ordered AlSn0.5Si0.5Se3 (P1) by hybrid DFT (HSE06) -> calculated E_g^dir 3.20 eV